{"compound": "methylated amorphous SiO2 (a model of SiOCH), with 2.8 Si-CH3 and 1.4 OH per nm²", "system": "reaction O-H* + Ru(tmm)(CO)3 → O-Ru(CO)3(tmm·H)* (Ru(tmm)(CO)3 = tricarbonyl(trimethylenemethane)ruthenium) at a full inhibitor layer of butyltrihydroxysilane (bound by Si(nBu)(OH)3 → SiC4H11O3* + H*; 2.8 per nm²), less one molecule per cell,, 1.45 nm² cell", "method": "r2SCAN+rVV10", "remark": "a surface atom is drawn up, over an unknown barrier; an unconfirmed saddle; one patch of a glass that a learned potential made; the slab may have a lower form", "reacting H-C distance at the transition state [Å]": 1.91, "reacting Ru-O distance at the transition state [Å]": 2.76, "reacting O-H distance at the transition state [Å]": 0.98, "reacting Ru-C distance at the transition state [Å]": 3.12}
{"compound": "cyclo[CCH₂CH₂CHCHCH₂CH₂CH]* → cyclo[CCH₂CH₂CHCHCHCH₂CH]* + H* on θ-CuAl₂(001) with Al termination", "method": "optB88-vdW//rev-vdW-DF2", "remark": "the same calculation in rev-vdW-DF2 missed its lab check", "activation barrier from the adsorbed reactant [eV]": 1.18}
{"compound": "surface-hydroxylated α-Al₂O₃(0001) with bridge-bonded OH at an areal density of 15.3 nm⁻²", "system": "band of the O-H stretch of hydrogen-bonded OH bonded to two Al (the lower in wavenumber of 2 such; one mode per cell) at the reacting site after the step O-H* + Hf(OMe)4 → O-Hf(OMe)3* + MeOH, cell area 1.4 nm²", "method": "rev-vdW-DF2", "remark": "not checked against measurements; the product may have lower forms", "infrared intensity (per cell, field normal to the surface) [km/mol]": 270}
{"compound": "H atom transfer from adsorbed AlHI to the Al-terminated Al₃Ta(110) surface, leaving AlI*", "method": "harmonic transition-state theory on RPBE//rev-vdW-DF2", "log10 of the forward rate constant in s⁻¹ (200 °C)": 6.5, "log10 of the forward rate constant in s⁻¹ (300 °C)": 7.7, "log10 of the forward rate constant in s⁻¹ (400 °C)": 8.6}
{"compound": "the fcc Cu(111) / C11b MoSi2(110) junction", "system": "listed from the bottom up, matched at 3:1 surface cells, strained by up to 1.7%, close-packed rows parallel", "method": "r2SCAN meta-GGA", "remark": "this method missed its lab check; an idealized interface", "work of adhesion (between the lower Cu and the upper MoSi2) [J/m²]": 2.84}
{"compound": "wurtzite BeO", "system": "Zn interstitial", "method": "HSE06 hybrid DFT", "remark": "a lower state may be missing; a charge may not be stable; the host's gap may be too narrow; this method missed its lab check", "transition level above valence band (-2/-3) [eV]": 8.67, "transition level below conduction band (-2/-3) [eV]": 0.90, "transition level above valence band (-3/-4) [eV]": 8.85, "transition level below conduction band (-3/-4) [eV]": 0.71}
{"compound": "stack of two antiparallel SnS₂ monolayers slipping from the AbC AcB to the AbC BaC stacking sequence", "system": "compressive normal stress of 4 GPa across the layers, letters run bottom to top, capital letters denote anions", "method": "DFT-LDA", "remark": "the same calculation in r2SCAN+rVV10 missed its lab check", "width of a shear domain wall (Frenkel-Kontorova model) [nm]": 1.90}
{"compound": "adsorbate-free NiAl(110) paired with non-crystalline SiO₂ bearing 4.1 OH per square nanometre", "system": "initial uptake of HfCl4 after the inhibitor aniline (100 Pa; a full layer wherever it stays), at 10 Pa precursor", "method": "transition-state theory on optB88-vdW//r2SCAN+rVV10 (no better than guessing on published processes)", "remark": "r2SCAN+rVV10 missed its lab check on sticking probabilities; first steps on ideal surfaces, not a film's selectivity; one patch of a glass that a learned potential made; the limits are for a further step that takes 1 s or no time; the slab has a lower form; this approach missed its lab check on selectivity; uptake on NiAl(110) may be too high", "lower limit of log10 of the uptake rate on NiAl(110) over that on SiO2 (150 °C)": -20.0, "lower limit of log10 of the uptake rate on NiAl(110) over that on SiO2 (250 °C)": -7.6, "lower limit of log10 of the uptake rate on NiAl(110) over that on SiO2 (350 °C)": -8.9, "upper limit of log10 of the uptake rate on NiAl(110) over that on SiO2 (150 °C)": -14.6, "upper limit of log10 of the uptake rate on NiAl(110) over that on SiO2 (250 °C)": 0.0, "upper limit of log10 of the uptake rate on NiAl(110) over that on SiO2 (350 °C)": 0.1}
{"compound": "CuAu-I AlAs₂Ga", "system": "S replacing As, ordered phase of the alloy", "method": "DD-RSH-CAM", "remark": "a less sure level; may be too deep; this method missed its lab check", "transition level above valence band (+1/0) [eV]": 1.83, "transition level below conduction band (+1/0) [eV]": 0.21}
{"compound": "amorphous InGaZnO_x (In/Ga/Zn molar ratio 1/3/6)", "system": "Ga atom (bonded to 4 O; 2.80 Å from the defect) at interstitial H (charge -1; as a hydroxyl; nearest metals Zn at 2.4 Å, Zn at 2.4 Å, Zn at 2.6 Å, Ga at 2.7 Å and Ga at 2.8 Å)", "method": "r2SCAN meta-GGA", "remark": "not checked against measurements; a learned potential made the glass; metals trap two of the electrons, and in HSE06 such forms are almost never as stable as charge +1; includes a lasting rearrangement of the glass; without the cell's charged background, about 0.2 eV higher per unit of positive charge; with the core hole its sign may differ", "initial-state Ga 1s binding-energy shift (relative to its element's mean in the defect-free film) [eV]": -0.08, "initial-state Ga 1s binding-energy shift (relative to the same atom without the defect) [eV]": -0.13}
{"compound": "lutetium-doped wurtzite GaN (8.33% of cation sites)", "system": "single-domain (0001) epitaxial film, +3% biaxial strain, alloy modeled by one Ga₄₄Lu₄N₄₈ SQS", "method": "DFT (PBEsol)", "remark": "the same calculation in r2SCAN+rVV10 missed its lab check", "piezoelectric constant d33,f of a clamped film (along its normal) [pm/V]": 5.62}
{"compound": "GaInO₄Zn", "space_group": "R3m", "system": "As replacing In, ordered structure, neutral charge state, defect concentration 1×10²⁰ cm⁻³", "method": "r2SCAN + T-matrix and Boltzmann transport", "remark": "this method missed its lab check; the real, disordered material conducts heat much less well", "mean phonon-defect scattering rate from the force-constant change alone (0.5 THz) [ns⁻¹]": 0.016, "mean phonon-defect scattering rate from the force-constant change alone (1 THz) [ns⁻¹]": 0.23, "mean phonon-defect scattering rate from the force-constant change alone (1.5 THz) [ns⁻¹]": 1.5, "mean phonon-defect scattering rate from the force-constant change alone (2 THz) [ns⁻¹]": 6.0, "mean phonon-defect scattering rate from the force-constant change alone (3 THz) [ns⁻¹]": 60, "mean phonon-defect scattering rate from the force-constant change alone (4 THz) [ns⁻¹]": 68}